glassy InGaZnO4, one He atom, TS, one cell's bottleneck, 1 Ga/2 In/1 Zn/4 O ring, center 1.52 Å from nearest pristine-glass atom, min. contact 2.07 Å (He–O) by r2SCAN+rVV10 (remark: a learned potential made the glass) -> helium partial charge from Bader analysis -0.06 e, max. atomic displ. (host atoms) 0.65 Å, glass-network distortion energy ΔE_dist 0.52 eV
anatase TiO2 with 1 Al for Ti and 1 Sb for Ti in 16 formula units, lowest arrangement found, stress-free by r2SCAN+rVV10 (remark: this method missed its lab check; these methods wrongly put other TiO2 phases below rutile) -> energy relative to rutile 35.7 meV per formula unit
AlHCl2 adsorbate on the Al/Ir-terminated IrAl(110) facet by optB88-vdW//rev-vdW-DF2 (remark: the same calculation in rev-vdW-DF2 missed its lab check on binding energies; a bond is so stretched that an adsorbate may be little more than its pieces) -> adsorption free energy in the harmonic approximation at 200 °C and 10 Pa -1.68 eV, adsorption free energy in the harmonic approximation at 300 °C and 10 Pa -1.43 eV, adsorption free energy in the harmonic approximation at 400 °C and 10 Pa -1.18 eV
the gas-phase ion-pair formation e⁻ + Sb(vinyl) → Sb⁻ + C2H3⁺ + e⁻ by ωB97M-V//ωB97X-D3(BJ) (remark: not checked against measurements) -> thermodynamic threshold energy at 0 K 9.90 eV
Si(100)-(2×1):Cl with one Cl on each dimer atom, etch step (*Si)SiCl3 + HCl(g) → *SiH + SiCl4(g) (HCl breaking the last Si-Si back bond; once the site has reacted with 2 Cl2; Ge in place of one of the site's Si neighbours), cell area 1.18 nm² by rev-vdW-DF2//r2SCAN+rVV10 (remark: not checked against measurements; includes the strain of a crowded layer) -> pre-reaction adsorption energy, negative for a bound state -0.21 eV
reaction Ni(cyclo[CCHCHCHCH])(NO)* → Ni(NO)* + cyclo[CCHCHCHCH]* on Ni/Si-terminated NiSi(111) by rev-vdW-DF2 (remark: this method puts whole depositions too far uphill) -> surface reaction energy ΔE, each adsorbate in its own cell -0.10 eV
atomic H adsorbed on amorphous Al2O3 with 7.2 OH per nm², coverage 0.90 per nm² by r2SCAN+rVV10 (remark: a self-trapped state could be lower; one small patch, and a learned potential made the glass; the surface is metastable, as it has a lower form; a bond of the surface opens) -> total Bader charge summed over the adsorbate atoms, net of nuclear charge 0.57 e, vacuum-level change caused by the adsorbate -0.04 eV, adsorbate spin magnetic moment from Hirshfeld partitioning (absolute value) 0.07 Bohr magnetons
AlMe2(OiPr) adsorbed on bare Si0.5Ge0.5(100), with buckled dimers (p(2×2)), coverage 0.82 per nm², reacted: split into AlC4H10O (on Ge and Si) and CH3 (on Si), 1 Al-C bond opened by RPBE-D3//r2SCAN+rVV10 (remark: the same calculation in r2SCAN+rVV10 missed its lab check; one random arrangement of the alloy; counts from the monomer, though the vapour can be largely dimers; other products may be lower) -> ΔE_ads, reactive, from the gas phase (exothermic < 0) -2.52 eV
amorphous gallium zinc oxide with an atomic Ga:Zn ratio of 2:1, H atom (neighbours Ga at 1.63 Å (which has 3 O), Zn at 1.92 Å (3 O); nearest O at 2.65 and 2.71 Å) at an O vacancy holding one H (charge 0; as H on metal; the missing O was bonded to 2 Ga and 1 Zn; nearest metals Zn at 1.9 Å, Ga at 2.0 Å, Ga at 2.5 Å, Ga at 2.7 Å and Ga at 3.2 Å) by r²SCAN (remark: not checked against measurements; a learned potential made the glass; this form is never the stable one in HSE06) -> ¹H a_iso 24.3 MHz, A_min(¹H) (hyperfine principal value of smallest magnitude) 21.2 MHz, ¹H hyperfine coupling tensor principal component (intermediate in magnitude) 23.1 MHz, largest-magnitude principal value of the ¹H hyperfine tensor 28.5 MHz
a shorted capacitor of tetragonal (P4mm) PbTiO3 (001) between SrO-ended SrRuO3(001) electrodes, 17 cation planes thick, ending in TiO2, cubic perovskite SrRuO3 strained to fit the film, abrupt single-domain model, with Hf in place of all the outermost cations at its top interface, polarized away from the top interface by r2SCAN+rVV10 (remark: the same calculation in HSE06 missed its lab check; sensitive to spin; carriers spilled into the film in r2SCAN+rVV10, so barriers and fields reflect a pinned band edge, not the interface) -> electron injection barrier at the electrode from which the polarization points away 1.04 eV, electron Schottky barrier height with polarization pointing toward the interface -0.38 eV, hole Schottky barrier height with polarization pointing away from the interface 0.93 eV, hole SBH at the interface on the head side of the polarization vector 2.35 eV
initially bare AlN(10-10), after replacing 1.1 N per nm² by 3 Cl each, cell area 0.93 nm² by r2SCAN+rVV10 -> Ev of the slab's upper half relative to E_vac -7.16 eV, lowest unoccupied eigenvalue of the upper half of the slab, aligned to the vacuum level -3.42 eV
titanium disilicide in Fddd, No. 70, dissolved Ag, Δμi ≤ 0 and vacancy E_f ≥ 0 as the only bounds on the rich limits, no limits from other compounds by RPBE on r2SCAN geometries (remark: the same calculation in r2SCAN missed its lab check) -> Ti-rich equilibrium activation enthalpy of diffusion via V_Si, with its most stable site as the zero of energy 2.00 eV, activation energy for Si-vacancy-mediated diffusion at equilibrium under Si-rich conditions, referenced to the most stable site 3.16 eV
gaseous InMe2(dmp), name: (3-dimethylaminopropyl)dimethylindium (DADI) by B2GP-PLYP-D3(BJ)//ωB97X-D3(BJ) (remark: not checked against measurements; the ion is at best metastable; a dipole-bound anion wouldn't show in this basis) -> EA_ad (rearranged anion structure) -0.49 eV
N2 on freestanding 1L-MoS2, undissociated, 0.72 molecules/nm² by ωB97M-V//r2SCAN+rVV10 (remark: not checked against measurements) -> energy of adsorption, negative when adsorption is favorable -0.11 eV
gas-phase reaction TaCl4(NHEt) → TaHCl4 + HN=CHMe by r2SCAN-D4//PBE0-D3(BJ) (remark: not checked against measurements) -> reaction enthalpy change, ΔH_rxn (298 K) 205.1 kJ/mol
TS2 for Si–O bond cleavage in Si(OH)F2-OSi(OH)3 (SiO2 cluster model) by aqueous OH⁻, 3 further explicit waters, etchant at 1 mol/L, associative path; at this point: Si-O breaks by B3LYP-D4/C-PCM -> d(Si–O) for the bond to the leaving group 2.601 Å, imaginary frequency (absolute value) 71 cm⁻¹
isolated neutral In–In atom pair, lowest electronic state found, unrestricted calculation by scalar-relativistic r2SCAN -> S² expectation value at an internuclear distance of 0.8 Å 0.00, S² expectation value at an internuclear distance of 0.9 Å 0.00, S² expectation value at an internuclear distance of 1 Å 0.00, S² expectation value at an internuclear distance of 1.1 Å 1.02, S² expectation value at an internuclear distance of 1.2 Å 2.01, S² expectation value at an internuclear distance of 1.3 Å 2.01
monoclinic gallium oxide, Mg substitutional on Ga (Mg_Ga), 6-fold O-coordinated Ga site, mean distance 2.00 Å, total magnetic moment 2 μB for q = +1 and 1 μB for q = 0, metastable configuration for q = 0 by HISS (remark: the carrier changes its orbital on the way; from an extrapolated curve; such barriers missed their lab check, and real ones can be far lower) -> classical thermal barrier for electron capture from the 1D configuration-coordinate model, starting charge state +1 1.26 eV
gas-phase reaction CdH → Cd + H by a collision-limit estimate on ωB97M-V//PBE0-D3(BJ) (remark: not checked against measurements) -> log10 of the upper limit to the high-pressure-limit rate constant (s⁻¹) at 200 °C 4.9, log10 of the upper limit to the high-pressure-limit rate constant (s⁻¹) at 300 °C 6.6, log10 of the upper limit to the high-pressure-limit rate constant (s⁻¹) at 400 °C 7.7
amorphous indium gallium oxide with an atomic In:Ga ratio of 1:5, O atom (bonded to 1 In and 2 Ga; 2.74 Å from the defect) at an O vacancy (charge +2; the missing O was bonded to 1 In and 3 Ga; nearest metals In at 2.0 Å, Ga at 2.2 Å, Ga at 2.4 Å, Ga at 2.8 Å and Ga at 3.3 Å) by r²SCAN (remark: not checked against measurements; a learned potential made the glass; includes a lasting rearrangement of the glass; without the cell's charged background, about 0.2 eV higher per unit of positive charge; with the core hole its sign may differ) -> O 1s binding energy shift in the initial-state approximation, relative to the O mean in the pristine film 0.24 eV, O 1s binding energy shift without final-state effects, relative to the same atom in the absence of the defect 0.31 eV
Cu2O(100) with a bridging OH density of 5.6 nm⁻², as a model of the native oxide on Cu, reaction O-H* + Hf(NMe2)4 → O-Hf(NMe2)3* + HNMe2 (Hf(NMe2)4 = tetrakis(dimethylamido)hafnium) at a full inhibitor layer of 3-hexyne (bound by hexyne + H* → C6H11*; 2.8 per nm²), surface cell area 1.43 nm², p = 10 Pa by transition-state theory on optB88-vdW//r2SCAN+rVV10 (remark: not checked against measurements; with estimated vibrations) -> log10 of net reaction events per site per second at 150 °C, disregarding competing reactions -20.9, log10 of net reaction events per site per second at 250 °C, disregarding competing reactions -18.0, log10 of net reaction events per site per second at 350 °C, disregarding competing reactions -15.9
amorphous indium gallium zinc oxide with an atomic ratio of In:Ga:Zn = 3:1:1, O atom (bonded to 4 In; 3.32 Å from the defect) at an O vacancy holding one H (charge -1; as H on metal; the missing O was bonded to 2 In and 1 Ga; nearest metals Ga at 1.9 Å, In at 2.2 Å, In at 2.5 Å, In at 3.5 Å and In at 3.7 Å) by r²SCAN (remark: not checked against measurements; a learned potential made the glass; it may ionize in a larger cell; metals trap two of the electrons, and in HSE06 such forms are almost never as stable as charge +1; without the cell's charged background, about 0.2 eV higher per unit of positive charge; with the core hole its sign may differ) -> O 1s binding energy shift in the initial-state approximation, relative to the O mean in the pristine film -0.19 eV, O 1s binding energy shift without final-state effects, relative to the same atom in the absence of the defect 0.06 eV
Hf(NMe2)4 adsorbed on hydroxylated bixbyite In2O3(111), with 3.4 bridging OH per nm², coverage 0.56 per nm², reacted: HfC8H25N4 (with H from the surface, on In and O) by HSE06-D3//r2SCAN+rVV10 (remark: not checked against measurements; other products may be lower) -> ΔE_ads, reactive, from the gas phase (exothermic < 0) -2.68 eV
glassy Sc2O3, reaction Sc-O + H2O → Sc-OH + H-O of one molecule with one Sc-O bond, single representative site, r(Sc–O) = 2.31 Å, 7 O on the attacked Sc, 4 Sc on the leaving O, angles to the bond 90°/100°/132° by r2SCAN on r2SCAN+rVV10 geometries (remark: barely checked against measurements; a learned potential made the glass; other bonds change too; probably about 0.2 eV too low, to judge by coupled cluster on molecules; the search is unsure in glasses with a metal; a higher saddle may lie on the way) -> reaction barrier measured from the free molecule and the empty glass 1.86 eV
cleavage of the Si–Br bond by water, assisted by HF, in the Si(SiH3)3–Br cluster model of halogen-etched silicon in aqueous solution, associative pathway, 3 additional explicit waters, etchant concentration 1 mol/L by r2SCAN-D4/SMD//B3LYP-D4 (remark: this method missed its lab check; in ωB97M-V/SMD it lies below a neighboring minimum, so is no barrier from that side) -> ΔG(separated reactants → TS2) for Si–Br bond cleavage with 2 transfers of H at 25 °C 21.5 kJ/mol
the reactant complex of the gas-phase reaction Si(CH3)2(N(CH3)2)2 + B(OH)(OSiH3)2 → Si(CH3)2(N(CH3)2)(OB(OSiH3)2) + HN(CH3)2, singlet; second reactant: a molecular model of boron's hydroxyl; surface modeled: silica by PBE0-D3(BJ)//ωB97X-D3(BJ) (remark: not checked against measurements) -> H(298 K) − ΣH(free reactants, 298 K) -42.0 kJ/mol
C in Fd-3m, Ni on C's site, charge -1, 3 unpaired electrons by r2SCAN + T-matrix (remark: not checked against measurements; leaves out scattering by the defect's spin or reorientation) -> ν_res for phonon scattering 8.0 THz
anatase TiO2:Zr (1 Zr_Ti per 8 f.u.), (001) film at +2% biaxial strain, space group P2, the ideal anatase cell's axes a ≤ b by LDA (remark: the same calculation in PBEsol on the r2SCAN+rVV10 structure missed its lab check) -> optical dielectric constant along the a axis 6.52, high-frequency relative permittivity ε∞ in the b direction 6.52, high-frequency dielectric constant along c 6.05
amorphous indium gallium zinc oxide with an atomic ratio of In:Ga:Zn = 2:2:1, In atom (neighbours O at 2.02, 2.09, 2.21, 2.30, 2.32 and 2.34 Å; nearest metal Ga at 3.04 Å; 2.71 Å from the defect) at interstitial H (charge +1; as a hydroxyl; nearest metals In at 2.3 Å, In at 2.6 Å, In at 2.7 Å, In at 2.7 Å and Ga at 3.0 Å) by HSE06 ΔSCF on r2SCAN geometries (remark: not checked against measurements; a learned potential made the glass; includes a lasting rearrangement of the glass; without the cell's charged background, about 0.2 eV higher per unit of positive charge) -> ΔBE(In 3d) relative to the In mean in the defect-free film 0.06 eV
α-cristobalite SiO2(101) with 4.9 Si-H per nm², etch step (*O)3SiH + HCl(g) → (*O)3SiCl + H2(g) (HCl replacing H), in-plane cell area of 1.63 nm² by r2SCAN+rVV10 -> product Si-Cl bond length (new bond) 2.03 Å
C2H2* → CHC* + H* on Al-terminated θ-CuAl2(001) with 13.7 O/nm² preadsorbed, A = 1.46 nm² by RPBE//rev-vdW-DF2 (remark: the surface itself rearranges; the layer rearranges into a lower form than its reference; the layer has a lower arrangement that the search missed; counts from the reactant's rearranged layer; may include a further rebuilding of the surface) -> reverse activation energy relative to the separately adsorbed products 3.01 eV
a free-standing (010) film of 6 cation layers cut from polar orthorhombic (Pca21) ZrO2, polar axis c, with 1 × (O replaced by NH) on each face per 27 Å² cell by r2SCAN+rVV10 (remark: not checked against measurements) -> avg. cation Bader charge, cation layer no. 1 from surface, avg. of both faces 2.57 e, avg. cation Bader charge, cation layer no. 2 from surface, avg. of both faces 2.67 e, avg. cation Bader charge, cation layer no. 3 from surface, avg. of both faces 2.68 e